First-principles data

monoclinic HfO2 (space group P21/c), S on O's site next to W on Hf's site, charge +2, on the O site with 3 Hf at 2.04 to 2.14 Å / r²SCAN (remark: such values missed their lab check, which had only other elements; the frozen core may make Hf's shifts 10 to 20% too large) / Hf 4f binding-energy shift from the defect-free crystal in the initial-state approximation (average of 2 atoms 3.0 Å from the defect center) 0.50 eV / initial-state Hf 4f core-level shift ΔEB with respect to the perfect crystal for the atom at 3.3 Å from the defect centre 0.61 eV / initial-state Hf 4f core-level shift ΔEB with respect to the perfect crystal for the atom at 3.4 Å from the defect centre 0.34 eV / initial-state Hf 4f core-level shift ΔEB with respect to the perfect crystal for the atom at 4.3 Å from the defect centre 0.59 eV